We ran r²SCAN+D3(BJ) on an isolated sheet of Sn3SeS2O3 and found that its energy of mixing from Sn3Se4S2 and Sn3S2O4 as such sheets is 50.81 meV/atom.